First-principles data

crystal	space group	functional	remark	E_mix (ref. La6PdIn2 and La6AuIn2, both P-62m) [meV/atom]
AuIn4La12Pd	No. 189	MACE-MPA-0 (machine-learned potential)	doubtful: the cell and its end members may not have kept one structure	0.743